First-principles data

B6C3SeS2, 2D sheet
functional: PBE+D3(BJ)
remark: doubtful
ionization energy: 4.76 eV

NbCrN (P4/nmm), (100) surface, 7.5 Å film
functional: DFT-r2SCAN
remark: doubtful
spin polarisation near the Fermi level: 9.55 %
largest spin moment on one atom: 2.744 μB

MoWSe4 (C2/m), 2D sheet, 1 monolayer
functional: DFT (LDA)
formation energy: -0.55 eV per atom

rock-salt BaSe (Fm-3m), (001) surface, 6.7 Å film
functional: DFT-PBE
electron affinity: 2.06 eV
measured: BaSe (cubic, Fm-3m): electron affinity 0.95 eV (298 K)

clinoenstatite-type MgGeO3, (001) facet, 7.6-Å-thick slab
functional: PBE0@PBE
electron affinity: 3.89 eV

AlInAsSb (R3m), Ge_As defect, substitution level 1/7
functional: PBE+D3
substitution energy: 0.69 eV

Nb2AsP (Imm2)
functional: PET-MAD-S 1.6 (machine-learned potential)
shear modulus (Hill average): 93.18 GPa
Young's modulus (Hill average): 234.8 GPa

Ni2PrB2C (I4/mmm), (100) facet, 3.6-Å-thick slab
functional: SevenNet-l3i5 (machine-learned potential)
surface energy: 1.48 J/m²